First-principles data

Q: What does r2SCAN+rVV10 shifted to the HSE06 gap give for YAgCsCl6 in C2?
A: The theoretical excess of the optical onset over the energy gap is 0.10 eV, the direct-transition absorption onset at α = 10 × 10⁴ cm⁻¹ is 2.58 eV, the 589 nm absorption coefficient due to k-conserving transitions is 0.17 per μm and the theoretical maximum power conversion efficiency of a 0.5 μm thick solar cell from direct absorption is 13.0 %.

Task: estimate the r2SCAN+U+rVV10 shifted to the HSE06 gap result for NiPuBr6 in C2/m.
Answer: theoretical excess of the optical onset over the energy gap 0.05 eV, direct-transition absorption onset at α = 10 × 10⁴ cm⁻¹ 2.36 eV, 589 nm absorption coefficient due to k-conserving transitions 2.8 per μm and theoretical maximum power conversion efficiency of a 0.5 μm thick solar cell from direct absorption 23.8 %

Q: What does r2SCAN+rVV10 shifted to the HSE06 gap give for RuCs5O4F2 in Amm2?
A: The theoretical excess of the optical onset over the energy gap is 0.97 eV, the direct-transition absorption onset at α = 10 × 10⁴ cm⁻¹ is 3.16 eV, the 589 nm absorption coefficient due to k-conserving transitions is 0.00 per μm and the theoretical maximum power conversion efficiency of a 0.5 μm thick solar cell from direct absorption is 5.9 %.

Task: estimate the r2SCAN+rVV10 shifted to the HSE06 gap result for ThCeBa2P4 in P2/m.
Answer: theoretical excess of the optical onset over the energy gap 0.11 eV, direct-transition absorption onset at α = 10 × 10⁴ cm⁻¹ 1.12 eV, 589 nm absorption coefficient due to k-conserving transitions 31 per μm and theoretical maximum power conversion efficiency of a 0.5 μm thick solar cell from direct absorption 26.9 %

Q: What does r2SCAN+rVV10 shifted to the HSE06 gap give for Sr2CaBi2 in Ibam?
A: The theoretical excess of the optical onset over the energy gap is 0.34 eV, the direct-transition absorption onset at α = 10 × 10⁴ cm⁻¹ is 1.78 eV, the 589 nm absorption coefficient due to k-conserving transitions is 20 per μm and the theoretical maximum power conversion efficiency of a 0.5 μm thick solar cell from direct absorption is 25.5 %.

Q: What does r2SCAN+rVV10 shifted to the HSE06 gap give for GeSi2As3 in C2/m?
A: The theoretical excess of the optical onset over the energy gap is 0.47 eV, the direct-transition absorption onset at α = 10 × 10⁴ cm⁻¹ is 2.56 eV, the 589 nm absorption coefficient due to k-conserving transitions is 2.8 per μm and the theoretical maximum power conversion efficiency of a 0.5 μm thick solar cell from direct absorption is 20.4 %.

Q: What does r2SCAN+rVV10 shifted to the HSE06 gap give for Ba4Zr3S10 in I4/mmm?
A: The theoretical excess of the optical onset over the energy gap is 0.76 eV, the direct-transition absorption onset at α = 10 × 10⁴ cm⁻¹ is 2.40 eV, the 589 nm absorption coefficient due to k-conserving transitions is 2.8 per μm and the theoretical maximum power conversion efficiency of a 0.5 μm thick solar cell from direct absorption is 16.9 %.

Task: estimate the r2SCAN shifted to the HSE06 gap result for ZnCrTiS4 in Imma.
Answer: theoretical excess of the optical onset over the energy gap 0.21 eV, direct-transition absorption onset at α = 10 × 10⁴ cm⁻¹ 1.81 eV, 589 nm absorption coefficient due to k-conserving transitions 20 per μm and theoretical maximum power conversion efficiency of a 0.5 μm thick solar cell from direct absorption 24.2 %

Task: estimate the r2SCAN shifted to the HSE06 gap result for CdSrAsH in P63mc.
Answer: theoretical excess of the optical onset over the energy gap 0.03 eV, direct-transition absorption onset at α = 10 × 10⁴ cm⁻¹ 2.90 eV, 589 nm absorption coefficient due to k-conserving transitions 4.4 per μm and theoretical maximum power conversion efficiency of a 0.5 μm thick solar cell from direct absorption 25.2 %

Q: What does r2SCAN+rVV10 shifted to the HSE06 gap give for NpPbAg2Cl8 in P-1?
A: The theoretical excess of the optical onset over the energy gap is 0.23 eV, the direct-transition absorption onset at α = 10 × 10⁴ cm⁻¹ is 4.90 eV, the 589 nm absorption coefficient due to k-conserving transitions is 0.00 per μm and the theoretical maximum power conversion efficiency of a 0.5 μm thick solar cell from direct absorption is 11.8 %.

Task: estimate the r2SCAN+rVV10 shifted to the HSE06 gap result for SnAuYTe3 in Pnma.
Answer: theoretical excess of the optical onset over the energy gap 0.49 eV, direct-transition absorption onset at α = 10 × 10⁴ cm⁻¹ 1.68 eV, 589 nm absorption coefficient due to k-conserving transitions 29 per μm and theoretical maximum power conversion efficiency of a 0.5 μm thick solar cell from direct absorption 19.2 %

Task: estimate the r2SCAN+rVV10 shifted to the HSE06 gap result for TlUSeS2 in Pmmn.
Answer: theoretical excess of the optical onset over the energy gap 0.00 eV, direct-transition absorption onset at α = 10 × 10⁴ cm⁻¹ 1.34 eV, 589 nm absorption coefficient due to k-conserving transitions 27 per μm and theoretical maximum power conversion efficiency of a 0.5 μm thick solar cell from direct absorption 16.3 %

Task: estimate the r2SCAN shifted to the HSE06 gap result for SnCdRbCs in P21/m.
Answer: theoretical excess of the optical onset over the energy gap 0.26 eV, direct-transition absorption onset at α = 10 × 10⁴ cm⁻¹ 1.58 eV, 589 nm absorption coefficient due to k-conserving transitions 43 per μm and theoretical maximum power conversion efficiency of a 0.5 μm thick solar cell from direct absorption 15.3 %

Task: estimate the r2SCAN shifted to the HSE06 gap result for Mo2PuAgO8 in I-4.
Answer: theoretical excess of the optical onset over the energy gap 0.04 eV, direct-transition absorption onset at α = 10 × 10⁴ cm⁻¹ 3.11 eV, 589 nm absorption coefficient due to k-conserving transitions 0.00 per μm and theoretical maximum power conversion efficiency of a 0.5 μm thick solar cell from direct absorption 15.0 %

Task: estimate the r2SCAN shifted to the HSE06 gap result for bismuth tetroxide (BiO2) in Pnna.
Answer: theoretical excess of the optical onset over the energy gap 0.09 eV, direct-transition absorption onset at α = 10 × 10⁴ cm⁻¹ 2.92 eV, 589 nm absorption coefficient due to k-conserving transitions 0.00 per μm and theoretical maximum power conversion efficiency of a 0.5 μm thick solar cell from direct absorption 15.9 %

Q: What does r2SCAN+U shifted to the HSE06 gap give for Mn3O4F2 in Cm?
A: The theoretical excess of the optical onset over the energy gap is 0.13 eV, the direct-transition absorption onset at α = 10 × 10⁴ cm⁻¹ is 2.33 eV, the 589 nm absorption coefficient due to k-conserving transitions is 0.00 per μm and the theoretical maximum power conversion efficiency of a 0.5 μm thick solar cell from direct absorption is 14.8 %.